Neutral antisite tin on the carbon sublattice (SnC) (site 5 of 5) in SnSi4C5 (space group P3m1) (30 atoms per supercell, pure elements as reference) was studied in DFT (PBE), where its ΔEf equals 6.28 eV. Within DFT (PBEsol), a neutral vacant cadmium site (VCd) in ZnCdO2 (space group R3m) (28 atoms per supercell, pure elements as reference) is found to have a ΔEf of 4.62 eV. Within SevenNet-l3i5+D3(BJ) (machine-learned potential), neutral antisite selenium on the tellurium sublattice (SeTe) (next to 3 In) in GaIn3Te2Se2 (space group P3m1) (32 atoms per supercell, pure elements as reference) is found to have a ΔEf of -0.53 eV. Within r2SCAN meta-GGA, a neutral Cd vacancy in Cd2ZnS2Se (space group I-4m2) (30-atom cell, from the pure elements) is found to have a ΔEf of 3.48 eV. A neutral Al vacancy (5-fold site) in Al2O3 (space group R3m) (35-atom cell, O-rich) was studied in SevenNet-0 (machine-learned potential), where its ΔEf equals 3.33 eV. Within rev-vdW-DF2, a neutral vacant tungsten site (VW) in WNbS3Te (space group P3m1) (24 atoms per supercell, pure elements as reference) (remark: doubtful: it includes the strain energy of another functional's geometry) is found to have a ΔEf of 5.87 eV. A neutral vacant arsenic site (VAs) in Ni2PAs (space group C2/m) (32 atoms per supercell, pure elements as reference) was studied in PET-OMat-S (machine-learned potential), where its ΔEf equals 0.80 eV. Within PW91, neutral lithium at an interstitial site (Li_i) in rutile-type cobalt difluoride (24-atom supercell at -1.6% equibiaxial strain parallel to (001), F-rich growth conditions) (remark: doubtful: it includes the strain energy of another functional's geometry) is found to have a ΔEf of -1.30 eV. Within DFT (PBE), neutral oxygen at an interstitial site (O_i) in GeSi4 (space group C2) (Ge-rich environment, 30 atoms per supercell) (remark: doubtful: it includes the strain energy of another functional's geometry) is found to have a ΔEf of -2.24 eV. A neutral H interstitial in Zn2SiO4 (space group I-42d) (28-atom cell, from the pure elements) was studied in r2SCAN meta-GGA (remark: doubtful: it includes the strain energy of another functional's geometry), where its ΔEf equals 2.40 eV. A neutral vacant copper site (VCu) (site 2 of 2) in ZnCu6Ge (space group P-6m2) (24 atoms per supercell, pure elements as reference) was studied in DFT (PBEsol), where its ΔEf equals 0.74 eV. Within PET-OMat-S (machine-learned potential), a neutral vacant hafnium site (VHf) (site 1 of 2) in NbTi2Hf2N5 (space group Imm2) (50 atoms per supercell, pure elements as reference) is found to have a ΔEf of 2.37 eV.